Computed values

formula, space group, system, method, remark, surface energy [J/m²], expt.
MoRu (11-20), "P-6m2, No. 187", 4.1 Å thin film, PET-OMat-S (machine-learned potential), -, 2.50, -
TiZrCN (1 1 0), "P4/mmm, No. 123", 9.0 Å thin film, r²SCAN, -, 1.30, -
TiIrO4 (0 1 0), "Cmmm, No. 65", 6.5 Å thin film, GGA-PBE, -, 0.77, -
PbSiC2 (11-20), "R3m, No. 160", 8.5 Å thin film, GGA-PBE, -, 1.08, -
Mn2IrAu (1 1 0), "P4/mmm, No. 123", 4.0 Å thin film, MACE-MPA-0 (machine-learned potential), not the ground state, 1.51, -
bcc elemental iron (1 1 1), "Im-3m, No. 229", 9.8 Å thin film, DFT-LDA, doubtful: it includes the strain energy of another functional's geometry, 3.67, Fe (Im-3m): mean surface energy 2.17 J/m²
BaAg2S2 (11-20), "P-3m1, No. 164", 6.5 Å thin film, MACE-MPA-0 (machine-learned potential), -, 0.40, -
hexagonal zinc telluride (10-10), "P6_3mc, No. 186", 3.7 Å thin film, SevenNet-0 (machine-learned potential), -, 0.14, "ZnTe (F-43m): surface energy 0.56 J/m² ((110) face, fracture energy, fracture experiments)"
CaGaGeH (11-20), "P3m1, No. 156", 6.2 Å thin film, LAK, doubtful: it includes the strain energy of another functional's geometry, 0.76, -
Cs2PtH3F3 (1 1 0), "Fmm2, No. 42", 9.3 Å thin film, PET-MAD-S 1.6 (machine-learned potential), -, 0.21, -
Pd3CuSn4, P-3m1, "(10-10) surface, 7.1 Å film", r2SCAN+D3(BJ)-ATM, -, 1.18, -
L10 CoNi (1 1 0), -, 6.9 Å thin film, r²SCAN, doubtful: it includes the strain energy of another functional's geometry, 2.51, -